* Y2Al2Se in R-3m, #166: DFT-PBEsol intrinsic resistivity at 300 K 30.7 μΩ·cm